amorphous Si2N2O with 1.7 NH2, 3.4 OH and 3.4 NH per nm², etch step (*NH)2(*O)Si(OH) + H2O(g) → (*NH)2Si(OH)2 + *OH (H2O breaking the Si-O back bond), at the Si that starts bonded to O at 1.62, O at 1.66, N at 1.70 and N at 1.73 Å, whose 1.66 Å bond breaks, 1.18 nm² cell / HSE06-D3(BJ)//r2SCAN+rVV10 (remark: not checked against measurements; its edge-sharing tetrahedra may be unusually reactive; one patch of a glass that a learned potential made; one site of one small amorphous model; the surface is metastable, as it has a lower form) / reaction energy ΔE$_r$ (product relative to isolated reactants): -0.41 eV
2H-tungsten diselenide (#194), oxygen-hydrogen pair (O$_\text{Se}$–H$_\text{i}$), 2H polytype, at the measured lattice, charge +1, C3v symmetry, local vibrational mode: the 2nd highest of 4, a bend or wag of H across its bond to O, 2-fold degenerate / r²SCAN / change in harmonic wavenumber upon deuteration at the defect's H site: -191.2 cm^-1 / H/D wavenumber ratio in the harmonic approximation on deuteration of the defect: 1.315 / isotopic shift in harmonic frequency when the defect's ¹⁶O is replaced by ¹⁸O: -5.1 cm^-1
reaction of Ta(CH$_3$O)Cl$_4$ with CH$_3$OH to form Ta(CH$_3$O)$_2$Cl$_3$ and HCl in the gas phase / ωB97M-V//ωB97X-D3(BJ) (remark: this method missed its lab check on activation energies) / activation enthalpy at 298 K relative to the separated reactants on the singlet surface: -15.8 kJ/mol
V_O defect in the interface region of a-SiO$_2$ on a-InGaZnO$_4$, 0.8 Å into the amorphous InGaZnO4 from interface 1, total charge +2, reaction: among the atoms of H in the O vacancy + H on a nearby anion, a step that breaks Zn-O, Zn-O, O-H and Si-H and forms Ga-O, Zn-O, Zn-O, O-H and Si-H / HISS + transition-state theory with a kT/h prefactor (remark: one path at one site in one model; a more direct path may be much lower; may include a change elsewhere in the stack; only one step of a longer route, starting from an intermediate; not checked against measurements) / log10 of the backward rate constant in s⁻¹, including ZPE correction, at 125 °C: 1.8 / log10 of the backward rate constant in s⁻¹, including ZPE correction, at 400 °C: 6.6